DFT results

formula, case, functional, remark, result
amorphous InGaZnO4 (cooled at 270 K/ps), "O atom (neighbours Ga at 1.88 Å (which has 5 O), In at 2.01 Å (5 O), In at 2.09 Å (6 O)), defect-free, quenched sample 8, rearranged to a lower form, 1 eV broadening, energy scale calibrated to ZnO's measured peak", r2SCAN with a full core hole, not checked against measurements; a learned potential made the glass, cross section at the 1st of 4 maxima in the O K-edge NEXAFS spectrum 0.62 Mb; O K-edge XAS peak cross-section (peak 2 of 4) 0.77 Mb; oxygen K-edge X-ray absorption cross section at peak 3 of 4 0.79 Mb; σ_abs at the 4th of 4 O K-edge maxima 0.44 Mb
amorphous GaZnO_x (Ga/Zn = 1/1), "O atom (neighbours Ga at 1.85 Å (which has 3 O), Ga at 1.88 Å (4 O), Zn at 1.92 Å (3 O); 2.8 Å from the defect) at an O vacancy (charge 0; the missing O was bonded to 2 Ga and 2 Zn; nearest metals Zn at 1.7 Å, Ga at 1.8 Å, Ga at 1.8 Å, Zn at 2.6 Å and Zn at 3.1 Å), 1 eV broadening, energy scale calibrated to ZnO's measured peak", r2SCAN with half a core hole, not checked against measurements; a learned potential made the glass, cross section at the 1st of 4 maxima in the O K-edge NEXAFS spectrum 0.98 Mb; O K-edge XAS peak cross-section (peak 2 of 4) 0.96 Mb; oxygen K-edge X-ray absorption cross section at peak 3 of 4 0.66 Mb; σ_abs at the 4th of 4 O K-edge maxima 0.55 Mb
amorphous InGaO_x (In/Ga = 1/5), "O atom (of a hydroxyl; neighbours Ga at 1.96 Å (which has 5 O), In at 2.15 Å (6 O); H at 0.995 Å; 1.0 Å from the defect) at interstitial H (charge +1; as a hydroxyl; nearest metals Ga at 2.4 Å, Ga at 2.5 Å, In at 2.5 Å, Ga at 2.8 Å and Ga at 2.9 Å), 1 eV broadening, energy scale calibrated to ZnO's measured peak", r2SCAN with a full core hole, not checked against measurements; a learned potential made the glass, cross section at the 1st of 4 maxima in the O K-edge NEXAFS spectrum 0.96 Mb; O K-edge XAS peak cross-section (peak 2 of 4) 1.18 Mb; oxygen K-edge X-ray absorption cross section at peak 3 of 4 1.04 Mb; σ_abs at the 4th of 4 O K-edge maxima 0.56 Mb
amorphous In-Ga-Zn oxide (In:Ga:Zn = 3:2:1), "O atom (neighbours Zn at 1.95 Å (which has 5 O), In at 2.02 Å (5 O), In at 2.34 Å (6 O); 1.89 Å from the defect) at an O vacancy (charge +2; the missing O was bonded to 3 In and 1 Ga; nearest metals In at 2.1 Å, In at 2.5 Å, In at 2.5 Å, Ga at 2.8 Å and Ga at 3.7 Å), 1 eV broadening, energy scale calibrated to ZnO's measured peak", LAK with a full core hole on r2SCAN geometries, not checked against measurements; a learned potential made the glass, cross section at the 1st of 3 maxima in the O K-edge NEXAFS spectrum 0.89 Mb; O K-edge XAS peak cross-section (peak 2 of 3) 0.51 Mb; oxygen K-edge X-ray absorption cross section at peak 3 of 3 0.56 Mb
amorphous GaZnO_x (Ga/Zn = 1/5), "O atom (neighbours Ga at 1.84 Å (which has 4 O), Zn at 1.90 Å (3 O), Zn at 1.95 Å (4 O); 2.86 Å from the defect) at an O vacancy (charge 0; the missing O was bonded to 4 Zn; nearest metals Zn at 1.6 Å, Zn at 1.7 Å, Zn at 1.7 Å, Zn at 2.0 Å and Zn at 3.1 Å), 1 eV broadening, energy scale calibrated to ZnO's measured peak", r2SCAN with a full core hole, not checked against measurements; a learned potential made the glass, cross section at the 1st of 2 maxima in the O K-edge NEXAFS spectrum 1.00 Mb; O K-edge XAS peak cross-section (peak 2 of 2) 0.52 Mb
"In-Ga-Zn oxide (amorphous, 2:1:3 metal atomic ratio)", "O atom (neighbours Zn at 1.91 Å (which has 4 O), Zn at 1.92 Å (4 O), Zn at 1.98 Å (4 O), Zn at 2.07 Å (4 O)), defect-free, quenched sample 4, 1 eV broadening, energy scale calibrated to ZnO's measured peak", LAK with a full core hole on r2SCAN geometries, not checked against measurements; a learned potential made the glass, cross section at the 1st of 2 maxima in the O K-edge NEXAFS spectrum 1.04 Mb; O K-edge XAS peak cross-section (peak 2 of 2) 0.81 Mb
"In-Ga-Zn oxide (amorphous, 1:3:2 metal atomic ratio)", "O atom (neighbours Ga at 1.81 Å (which has 4 O), Zn at 1.95 Å (4 O), In at 2.11 Å (5 O)), defect-free, quenched sample 7, 1 eV broadening, energy scale calibrated to ZnO's measured peak", LAK with a full core hole on r2SCAN geometries, not checked against measurements; a learned potential made the glass, cross section at the 1st of 3 maxima in the O K-edge NEXAFS spectrum 1.08 Mb; O K-edge XAS peak cross-section (peak 2 of 3) 0.68 Mb; oxygen K-edge X-ray absorption cross section at peak 3 of 3 0.62 Mb
amorphous InGaO_x (In/Ga = 1/1), "O atom (neighbours Ga at 1.99 Å (which has 5 O), In at 2.15 Å (5 O), In at 2.18 Å (6 O), In at 2.45 Å (5 O); 2.8 Å from the defect) at an O vacancy (charge +2; the missing O was bonded to 3 In; nearest metals In at 2.7 Å, In at 2.7 Å, Ga at 2.8 Å, In at 2.9 Å and In at 3.2 Å), 1 eV broadening, energy scale calibrated to ZnO's measured peak", r2SCAN with a full core hole, not checked against measurements; a learned potential made the glass, cross section at the 1st of 3 maxima in the O K-edge NEXAFS spectrum 1.12 Mb; O K-edge XAS peak cross-section (peak 2 of 3) 0.63 Mb; oxygen K-edge X-ray absorption cross section at peak 3 of 3 0.54 Mb